According to DFT-r2SCAN, In4NSb3 (Cm) has a ⟨d⟩ from the Sb site to its 4 NNs of 2.824 Å.